Calculated properties

crystal  space group  case  method  remark  result
Al2O3 on Al0.25Ga0.75N(0001)  -  Al atom (bonded to 1 O at 1.81 Å and 3 N at 1.89 to 1.91 Å; bonded to the added O; 1.7 Å into the Al0.25Ga0.75N from the interface at the N face (000-1) of Al0.25Ga0.75N) at an N dangling bond (backed by two Ga and one Al) with O in place of the N (charge 0; 1.2 Å into the Al0.25Ga0.75N from the interface at the N face (000-1) of Al0.25Ga0.75N) in a stack  DFT-HSE06  one small model of the interface; the glass has partly ordered  Al IAO charge (ground state) 1.15 e
unpassivated Rh(111) surface  -  reaction MoCl4* → MoCl3* + Cl* (further dissociation; following MoCl5 → MoCl4* + Cl*; the grafted Mo is bonded to three Rh of the surface), 0.99 nm² cell  r2SCAN+rVV10  not checked against measurements; r2SCAN+rVV10's magnetism here may be an artefact  activation energy 0.30 eV; activation energy of the reverse reaction 0.04 eV
NH2/NH-terminated amorphous Si3N4 (4.3 NH2/nm², 4.3 NH/nm²)  -  band of the scissor of NH2 bonded to Si (mixed with the scissor of NH2 bonded to Hf and Si; 3 modes per cell) at the reacting site after the step N-H* + HfCl4 → N-HfCl3* + HCl, 1.2 nm² cell  rev-vdW-DF2  not checked against measurements; one small patch, and a learned potential made the glass; the product may have lower forms  IR band intensity per simulation cell (electric field along the surface normal) 39 km/mol
non-crystalline In-Zn oxide of metal composition In:Zn = 1:1  -  O atom (bonded to 4 In; 3.40 Å from the defect) at interstitial H (charge +1; as a hydroxyl; nearest metals In at 2.6 Å, In at 2.7 Å, In at 2.7 Å, In at 2.8 Å and In at 2.9 Å)  DFT-r2SCAN  not checked against measurements; a learned potential made the glass; without the cell's charged background, about 0.2 eV higher per unit of positive charge; with the core hole its sign may differ  initial-state O 1s core-level binding energy shift relative to the O average in the defect-free film 0.45 eV; change in the atom's initial-state O 1s binding energy on introducing the defect 0.20 eV
the reaction Al(CH3)3* + MoCl5* → Al(CH3)3Cl* + MoCl4* on Mo(111)  -  -  r2SCAN+rVV10//rev-vdW-DF2  this method puts whole depositions too far uphill  energy of reaction with all species adsorbed separately 1.16 eV
initially bare NbN(100), after replacing 1.3 N per nm² by O  -  0.78 nm² cell  r2SCAN+rVV10  a rebuilt layer, which a real surface needn't reach  pre-modification mean Bader charge of surface Nb that becomes bonded to 1 added O 1.81 e; q_Nb from Bader analysis, averaged over surface Nb with 1 bonded added O, after modification 2.38 e; average initial length of the Nb–N back bonds left unbroken by the modification, for surface Nb atoms that bond to 1 added O 2.222 angstrom; mean Nb–N back-bond length after modification, intact back bonds of surface Nb bonded to 1 added O 2.204 angstrom
Ru(0001), with a full layer of H in fcc hollows  -  surface Ru atom (bonded to 4 H and 9 Ru, and to Si of the adsorbate; 0.3 Å above the adsorbate-free surface's top heavy atom; one of 2 alike) beside intact adsorbed SiH3(NMe2), coverage 0.99 per nm²  r2SCAN on r2SCAN+rVV10 geometries  -  Bader charge on Ru in the ground state 0.02 e; atoms-in-molecules (AIM) charge on Ru with the core vacancy present and its charge counted -0.27 e
α-cristobalite SiO2(101) with 4.9 single silanols per nm²  -  Cl atom (in AlCl; bonded to Al) of the adsorbed product of the step O-H* + O-AlCl2* → (O)2AlCl* + HCl (earlier: AlCl3 monomer binds at O-H and loses Cl as HCl), coverage 0.61 per nm²  PBEsol ΔSCF on r2SCAN+rVV10 geometries  its lab check passed, but had no case like this; the product may have lower forms  EB(Cl 2p3/2) (adsorbate-free surface E_vac = 0, calibrated to one experimental line) 204.97 eV
GaN  -  Cd-Cd pair (Cd_Ga–Cd_Ga), net spin 2 μB at charge 0 and 1 μB at charge -1  HISS  -  ΔQ in the one-dimensional configuration coordinate diagram (0/-1) 1.88 amu^½ Å; largest single-atom relaxation between charge states 0 and -1 0.11 angstrom
non-crystalline In-Ga oxide of metal composition In:Ga = 1:2  -  O atom (bonded to 1 In and 2 Ga; 3.09 Å from the defect) at an O vacancy (charge 0; the missing O was bonded to 1 In and 2 Ga; nearest metals Ga at 1.7 Å, In at 1.8 Å, Ga at 2.4 Å, Ga at 3.4 Å and Ga at 3.4 Å)  DFT-r2SCAN  such values missed their lab check; a learned potential made the glass; it may ionize in a larger cell  nuclear quadrupole coupling constant C_Q of ¹⁷O -4.27 MHz; quadrupolar asymmetry parameter ηQ 0.52
amorphous Ga-Zn oxide (Ga:Zn = 1:2)  -  Zn atom (bonded to 4 O; to 3 O without the defect; 2.51 Å from the defect) at an O vacancy holding one H (charge -1; as H on metal; the missing O was bonded to 3 Ga; nearest metals Ga at 1.5 Å, Ga at 1.9 Å, Ga at 2.0 Å, Zn at 2.5 Å and Zn at 3.4 Å)  HSE06 on r2SCAN geometries  such values missed their lab check; a learned potential made the glass; it may ionize in a larger cell; metals trap two of the electrons, and in HSE06 such forms are almost never as stable as charge +1  ⁶⁷Zn NQCC (C_Q) 36.3 MHz
amorphous oxide with a metal composition of In:Ga:Zn = 2:3:1  -  O atom (of a hydroxyl; neighbours Zn at 1.97 Å (which has 4 O), In at 2.14 Å (5 O), In at 2.55 Å (6 O); H at 0.974 Å; 0.97 Å from the defect) at interstitial H (charge +1; as a hydroxyl; nearest metals Zn at 2.3 Å, Ga at 2.6 Å, In at 2.6 Å, In at 2.7 Å and Ga at 2.9 Å)  r2SCAN ΔSCF  a learned potential made the glass; without the cell's charged background, about 0.2 eV higher per unit of positive charge  oxygen 1s core-level binding energy minus its mean value in the film without defects 1.50 eV
Al7BN8  Cm  K-for-B substitution, an ordered alloy, with the pure elements as reservoirs  DFT-HSE06  not converged with the cell's size; not checked against measurements  defect formation energy E^f for a mid-gap Fermi level 3.32 eV; favoured charge state with the Fermi energy at the middle of the band gap -2 e; ΔEf(q = -2) with the Fermi energy at the VBM 8.37 eV
first intermediate along the reaction coordinate for breaking the Si-N bond of SiF3-NHSiH3 (a cluster representing silicon nitride) with OH⁻ in aqueous medium  -  4 further explicit waters, etchant at 1 mol/L, associative path; at this point: adduct  ωB97M-V/SMD//B3LYP-D4  -  bond order (Wiberg) of the Si–N linkage to the departing fragment 0.72; IAO charge on the central Si atom 1.95 e; net atomic charge of the leaving N from IAO population analysis -1.19 e; bond order (Wiberg) of the new Si–O linkage 0.70
Me-amd loss from adsorbed Al(Me-amd)(CH3) on Co(0001), giving adsorbed Al(CH3) and adsorbed Me-amd  -  Me-amd: N,N'-dimethylacetamidinate  r2SCAN+rVV10//rev-vdW-DF2  this method puts whole depositions too far uphill  energy of reaction with all species adsorbed separately 0.18 eV
α-Al2O3  R-3c  Cl on O's site next to Zn on Al's site, in its lowest form at each charge  DFT-HSE06  the supercell may bias an open shell's anisotropy; not checked against measurements  minimum principal component of the elastic dipole tensor, charge state +1, Fermi level at the valence band maximum (positive for expansion) 23.1 eV; intermediate principal value of the elastic dipole tensor (positive = expansive) for charge state +1, Fermi level at the VBM 25.5 eV; elastic dipole tensor, max. principal value (q = +1, EF at VBM, > 0 for expansion) 35.4 eV